DFT results

According to GW (G0W0@HSE06), Sb4S3Se2Te (P3m1) has a theoretical electronic band gap of 0.77 eV.